- gas-phase dissociative ionization e⁻ + Ru(dmbd)(CO) → Ru(dmbd) + CO⁺ + 2 e⁻, dmbd: 2,3-dimethylbutadiene: r²SCAN-D4//ωB97X-D3(BJ) (remark: not checked against measurements) thermodynamic threshold (T = 0 K) 16.47 eV
- a 6-atom In cluster on bare ZrN(100), lowest form found, unreacted with the surface: RPBE (remark: the same calculation in r2SCAN+rVV10 missed its lab check; the program warned about an electronic state) reaction energy for cluster(N) → cluster(N−1) + isolated adatom, all adsorbed 0.41 eV
- free-standing ZrO<sub>2</sub> slab (parent phase: polar orthorhombic Pca21, orientation: (101), cation layers: 8), polar axis [001], no adsorbates: r²SCAN+rVV10 (remark: not checked against measurements; includes the effect of the field from its faces' net charge; it may have no barrier to the lower form; only metastable) half the slab's total excess 2D stress along the 5.06 Å lattice vector (tensile positive) -2.91 N/m, excess in-plane normal force per unit width per face perpendicular to the 5.06 Å cell edge (positive in tension) 1.81 N/m, magnitude of the excess shear stress per face along the 5.06 Å cell edge 0.02 N/m
- TiN(001)/a-ZrO<sub>2</sub>/TiN(001) MIM stack with an additional O areal density of 5.2 nm⁻²: LAK (remark: one small model of the interface) Bader electrons gained by the electrode per unit interface area -5.61 per nm²
- reaction Cu(acac)2(g) + 4 Al(CH3)3(g) → CuAl2(s) + 2 Al(acac)(CH3)2(g) + 8/3 CH3CCH(g) + 20/3 H2(g), acac: acetylacetonate: r²SCAN+rVV10//rev-vdW-DF2 (remark: this method missed its lab check, putting depositions too far uphill) reaction energy without zero-point or thermal corrections 2.63 eV, reaction free energy ΔG(T = 200 °C, p<sub>i</sub> = 1 bar for each gas) -1.36 eV, reaction free energy ΔG(T = 300 °C, p<sub>i</sub> = 1 bar for each gas) -1.97 eV, reaction free energy ΔG(T = 400 °C, p<sub>i</sub> = 1 bar for each gas) -2.59 eV
- Te-site CN substitutional in a freestanding trigonal-prismatic (2H) MoTe<sub>2</sub> monolayer: HSE06 (remark: the defect holds the carrier little better than the perfect sheet does; such values missed their lab check) transition level ε(1-/2-) measured from the VBM 1.76 eV, transition level ε(1-/2-) measured down from the CBM -0.19 eV, (-1/-2) charge transition level relative to the vacuum level -3.45 eV
- unpassivated, adsorbate-free Si(001) surface, 2×1, reaction Sn (adatom) + Si (top layer) → Sn (top layer) + Si (adatom) (an adatom's exchange into the top layer), lateral cell area of 2.36 nm²: r²SCAN+rVV10 (remark: a bare dimer is flat rather than buckled in some state) ΔZPE of reaction 0.00 eV
- BH/Ru(0001), lateral cell area: 1.02 nm²: optB88-vdW//rev-vdW-DF2 ΔE<sub>f</sub> per adsorbate at 1.0 nm^-2 vs. BH<sub>3</sub>(g) and H<sub>2</sub>(g), mean -1.60 eV, ΔE<sub>f</sub> per adsorbate at 5.9 nm^-2 vs. BH<sub>3</sub>(g) and H<sub>2</sub>(g), mean -1.90 eV, ΔE<sub>f</sub> per adsorbate at 11.8 nm^-2 vs. BH<sub>3</sub>(g) and H<sub>2</sub>(g), mean -1.76 eV, ΔE<sub>f</sub> per adsorbate at 15.7 nm^-2 vs. BH<sub>3</sub>(g) and H<sub>2</sub>(g), mean -1.68 eV, ΔE<sub>f</sub> per adsorbate at 16.7 nm^-2 vs. BH<sub>3</sub>(g) and H<sub>2</sub>(g), mean -1.64 eV, ΔE<sub>f</sub> per adsorbate at 17.7 nm^-2 vs. BH<sub>3</sub>(g) and H<sub>2</sub>(g), mean -1.61 eV
- the gas-phase dissociative ionization e⁻ + GeH3(SH) → GeH2(SH)⁺ + H + 2 e⁻: r²SCAN-D4//ωB97X-D3(BJ) (remark: not checked against measurements) thermodynamic threshold (T = 0 K) 10.76 eV
- an extra Ni atom in amorphous SiO2, charge +1, mean over cells' lowest sites: r2SCAN (remark: a learned potential made the glass) Bader charge on the Ni atom 0.76 e, net spin moment 1 μB
- dissociative electron attachment to gas-phase WOI yielding O⁻ and WI: CCSD(T)//ωB97X-D3(BJ) (remark: not checked against measurements; some of this molecule's thresholds have a large triples correction) thermodynamic threshold (T = 0 K) 6.15 eV
- Si(111), with one H on each top Si atom, etch step (*Si)3Si(OH) + H2O(g) + H2O(g) → (*Si)2Si(OH)2 + *SiH + H2O(g) (H2O breaking the Si-Si back bond, with a second H2O as the proton's relay), 1.15 nm² cell: HSE06-D3(BJ)//r²SCAN+rVV10 (remark: not checked against measurements) total adsorption energy of the two co-adsorbed reactants (negative for exothermic adsorption) -0.86 eV, ΣE(isolated products) − ΣE(isolated reactants) 0.06 eV, net energy change from separated reactants to separated products at the best site located -0.03 eV, reaction energy before product desorption (relative to isolated reactants) -0.20 eV, E<sub>des</sub> of the gaseous product 0.26 eV
- isolated Ir adatom on W(110) with a 0.5 ML (2×1) overlayer of O occupying threefold hollow sites, incl. any reaction with the surface: PBEsol (remark: the same calculation in r2SCAN+rVV10 missed its lab check; it reacts with the surface, and a lower structure may well be missing) single-atom adsorption strength relative to the gas-phase atom (higher = more strongly bound) 6.95 eV
- near-interface Si dangling bond with three C neighbours in SiO<sub>2</sub> on the polar 4H-SiC surfaces, 0.8 Å into the 4H-SiC from interface 1, the Si face, (0001), of 4H-SiC against SiO2, total charge 0, reaction: Si• + H2 → Si-H + H: r2SCAN (remark: one path at one site in one model; the released atom ends up bonded, not free; the same calculation in HSE06 missed its lab check) activation energy of the forward reaction 0.87 eV, E<sub>a</sub>,rev 2.08 eV, ΔE = E<sub>final</sub> − E<sub>initial</sub> -1.21 eV
- amorphous In-Ga-Zn oxide (In:Ga:Zn = 2:1:1), Ga atom (bonded to 4 O; 3.95 Å from the defect) at an O vacancy (charge 0; the missing O was bonded to 2 In and 2 Zn; nearest metals Zn at 1.6 Å, In at 1.9 Å, In at 2.2 Å, Zn at 2.4 Å and In at 3.5 Å): LAK on r²SCAN geometries (remark: such values missed their lab check; a learned potential made the glass; the sign means little, as η is near 1) NQCC C_Q for Ga-71 17.6 MHz
- wurtzite GaN in P6<sub>3</sub>mc, no. 186, interstitial molybdenum atom, spin magnetic moments of 3 and 2 μB in charge states +3 and +2, respectively: r2SCAN (remark: from an extrapolated curve; such barriers missed their lab check, and real ones can be far lower) classical electron capture barrier at charge +3 from the configuration coordinate diagram 0.19 eV
- AlZr<sub>3</sub> in Pm-3m, no. 221, zirconium on the aluminum site: r²SCAN + dilute-defect thermodynamics with r²SCAN vibrations (remark: not checked against measurements) lg c<sub>d</sub> at thermal equilibrium, 400 °C, stoichiometric material, c<sub>d</sub> per lattice site -5.7, log10 of the equilibrium defect site fraction (per lattice site) at 400 °C, 0.2 at.% Al excess -8.6, log10 of the equilibrium defect site fraction (per lattice site) at 400 °C, 0.2 at.% Zr excess -2.7
- gas-phase dissociative electron attachment e⁻ + GaMe3(SMe2) → GaMe3⁻ + Me2S: ωB97M-V//ωB97X-D3(BJ) (remark: not checked against measurements) thermodynamic threshold (T = 0 K) 0.74 eV
- HfO<sub>2</sub> in the monoclinic P21/c phase, Gd substituting on 6.25% of cation sites and F on 3.12% of anion sites, fully relaxed Hf<sub>30</sub>Gd<sub>2</sub>O<sub>62</sub>F<sub>2</sub> supercell, one special quasi-random structure: PBEsol (remark: not checked against measurements) smallest pseudocubic lattice constant 5.133 Å, middle pseudocubic lattice parameter 5.195 Å, longest edge of the pseudocubic cell 5.296 Å
- interstitial O in amorphous In-Ga-Zn oxide (In:Ga:Zn = 4:2:3), at a site where it rests at charge 0 as a peroxide ion, with O bonded to Ga at 1.89 Å, Zn at 2.09 Å, and O bonded to Ga at 2.05 Å, Zn at 2.25 Å, In at 2.40 Å: DD-PBE0 (remark: a learned potential made the glass; not checked against measurements, and a related check on crystals missed; a single hole may be bound too weakly; one site in one model) correlation energy U including structural relaxation -1.55 eV
- a parallel bilayer of MoSi2N4 sliding from AbBcBbA BcCaCcB to AbBcBbA CaAbAaC stacking, sites lettered from the bottom, anions in capitals: r²SCAN+rVV10 (remark: not checked against measurements) shear-type domain boundary energy (Frenkel-Kontorova) 1.647 eV/nm, tensile DW energy (FK model) 2.762 eV/nm, tensile DW width (FK model) 12.07 nm
- the gas-phase reaction SiH(NMe2)3 + HF → SiF(NMe2)3 + H2: transition-state theory on PBE0-D3(BJ) (remark: not checked against measurements; the barrier from the reactants' complex may be much higher) log10 of the rate per molecule in s⁻¹ at a co-reactant partial pressure of 100 Pa and 200 °C -9.0, log10 of the rate per molecule in s⁻¹ at a co-reactant partial pressure of 100 Pa and 300 °C -7.0, log10 of the rate per molecule in s⁻¹ at a co-reactant partial pressure of 100 Pa and 400 °C -5.5
- non-crystalline In-Ga oxide of metal composition In:Ga = 3:1, O atom (bonded to 3 In and 1 Ga at 1.87 to 2.45 Å), quenched, defect-free, sample ID 2: HSE06 on r²SCAN geometries (remark: such values missed their lab check; a learned potential made the glass) ¹⁷O quadrupolar coupling constant C_Q 2.67 MHz
- amorphous In-Ga-Zn oxide (In:Ga:Zn = 10:1:1), O atom (bonded to 4 In; 3.72 Å from the defect) at interstitial H (charge -1; as H on metal; nearest metals In at 1.9 Å, In at 2.0 Å, Ga at 2.8 Å, Ga at 3.0 Å and In at 3.1 Å): LAK on r²SCAN geometries (remark: such values missed their lab check; a learned potential made the glass; usually not the lowest form at this charge) ¹⁷O quadrupolar coupling constant C_Q -2.82 MHz
- gas-phase addition of HCl to MoO2F2 to form MoO(OH)ClF2: transition-state theory with Eckart tunneling on r²SCAN-D4//ωB97X-D3(BJ) (remark: not checked against measurements; part of the path wasn't followed, so the barrier may be higher; may be far slower at low pressure) log10 of the bimolecular rate constant in cm³/(molecule·s) at 100 °C (high-pressure limit) -18.2, log10 of the bimolecular rate constant in cm³/(molecule·s) at 200 °C (high-pressure limit) -17.2, log10 of the bimolecular rate constant in cm³/(molecule·s) at 300 °C (high-pressure limit) -16.5, log10 of the bimolecular rate constant in cm³/(molecule·s) at 400 °C (high-pressure limit) -16.0
- gaseous tris(dimethylamido)antimony (Sb(NMe2)3), Sb atom (bonded to 3 N), one molecule in free space: PBEsol ΔSCF on r²SCAN+rVV10 geometries (remark: its lab check passed, but lacked some of these elements) ΔE<sub>B</sub>(Sb 3d5/2) relative to Sb bound to 3 H in SbH<sub>3</sub>(g) -0.88 eV
- Σ11(441)/(-2-25)[1-10] asymmetric tilt GB in fcc Ag: PBEsol (remark: not checked against measurements; a lower structure may exist; the work of separation may be too high; may not be converged; may depend on the cell's size) separation energy 1.89 J m-2
- boron at the Σ9 (221)[1-10] symmetric tilt grain boundary in fcc rhodium, one impurity atom per 0.87 nm²: r2SCAN (remark: only its sign was checked against measurements; the host has moments that may be an artifact) change in Griffith work of interfacial separation per solute atom (Rice-Wang, negative if embrittling), solute kept at the site where cleavage finds it 0.46 eV, W<sub>sep</sub>(segregated) − W<sub>sep</sub>(clean), as-cleaved solute position 0.09 J m-2
- electron-capture-induced dissociation of vapor-phase Al(SH) into SH and Al⁻: r²SCAN-D4//ωB97X-D3(BJ) (remark: not checked against measurements) thermodynamic threshold (T = 0 K) 3.22 eV
- product complex in the Rh(SiH3)(PF3)2 + SiH3Cl silylation channel of the gas-phase RhCl(PF3)2 + Si2H6 reaction, S = 0: ωB97M-V//ωB97X-D3(BJ) (remark: not checked against measurements) H − H(separated reactants) at 298 K -146.2 kJ/mol
- Ni in place of one Mo atom in the top plane of the stepped Mo(321) surface: rev-vdW-DF2 (remark: this method missed its lab check on pure metals) substitutional formation energy referenced to ferromagnetic solid Ni and to solid Mo -0.42 eV, impurity segregation energy, E(this site) − E(same site type 4.0 Å deep) -1.24 eV
- wurtzite AlN in P63mc, P on N's site, charge +3, spin 1/2, about C1 symmetry, nucleus: Al with 4 N at 1.87 to 1.91 Å, 4.98 Å from the atom with the most spin: DD-PBE0 on HSE06 geometries (remark: a lower, rearranged state exists; the sign means little, as η is near 1) ²⁷Al nuclear quadrupole coupling constant (NQCC) 3.41 MHz